Task: estimate the r²SCAN result for BiZn6Ag6 [Immm].
Answer: colour parameter L* 88, redness (a*) 1, CIELAB yellow-blue coordinate b* -1 and C*ab 1

Task: estimate the r²SCAN result for Ga6ZnAg [C2/m].
Answer: colour parameter L* 92, redness (a*) -1, CIELAB yellow-blue coordinate b* 0.00 and C*ab 1

Q: What does r²SCAN give for ZrV3B4 [Pmm2]?
A: The colour parameter L* is 76, the redness (a*) is 1, the CIELAB yellow-blue coordinate b* is 0.00 and the C*ab is 1.

Task: estimate the r²SCAN result for Ag5Sc4La [P4/mmm].
Answer: colour parameter L* 70, redness (a*) 5, CIELAB yellow-blue coordinate b* -2 and C*ab 5

Task: estimate the r²SCAN result for Tb2CoGa8 [P4/mmm].
Answer: colour parameter L* 83, redness (a*) 1, CIELAB yellow-blue coordinate b* 2 and C*ab 2

Task: estimate the r²SCAN result for Pt2La2GeAs [P-6m2].
Answer: colour parameter L* 66, redness (a*) 14, CIELAB yellow-blue coordinate b* 0.00 and C*ab 14

Task: estimate the r2SCAN+rVV10 result for AuGeSb2 [I-42d].
Answer: colour parameter L* 70, redness (a*) 6, CIELAB yellow-blue coordinate b* -2 and C*ab 6

Q: What does r²SCAN give for Pt4Sc2Si3 [Cmce]?
A: The colour parameter L* is 74, the redness (a*) is 2, the CIELAB yellow-blue coordinate b* is 4 and the C*ab is 4.